According to DFT (r2SCAN), an interstitial Ag atom in CuZr₄N₂ in Cmcm has a change in total magnetic moment of the cell on adding one Ag atom of 0.00 μ_B.
According to DFT (r2SCAN), BiCo₅Y₁₂ in Immm has a V/N of 25.1 Å3/atom.
According to DFT (r2SCAN), the (110) surface of Al₂Pd₂La in P4/nmm has a γ_surf of 1.38 J m⁻².
At the r²SCAN+rVV10 level, Dy₂O₂S in P-3m1 (remark: 4f levels left out) shows a theoretical electronic band gap of 3.35 eV.
According to DFT (r2SCAN), the (010) surface of Rb₂SiAs₂ in Ibam has an IP of 2.30 eV.
According to r²SCAN+rVV10, Rb4SeS in P4/mmm has a V/N of 40.2 Å3/atom.
According to RPBE, the (10-11) surface of InCd₂Pt in P6₃/mmc has a γ_surf of 0.58 J m⁻².
At the DFT (r2SCAN) level, the (114) surface of scheelite-type VYO₄ in I4₁/a shows a γ_surf of 1.00 J m⁻².
According to hybrid DFT (HSE06), Ga₂SiTe in I-42d has a theoretical lowest direct bandgap of 1.55 eV and a theoretical band gap in the presence of spin-orbit coupling of 1.26 eV.
At the DFT (r2SCAN) level, Pb₃Na₆P₄S₁₆ in R3m shows an incompressibility of 25 GPa.
According to DFT (r2SCAN), IrNi₃Ge₄ in Pm has a total magnetic moment per atom of 0.00 μB/atom.
At the DFT (r2SCAN) level, CoY₃ in Pnma shows a largest local moment of 0.99 μ_B, a J_s of 0.00 T, a magnitude of the spin polarisation of the Fermi-level density of states of 0.00 % and an energy by which FM order is favored over the best competing order of -19 meV per magnetic atom.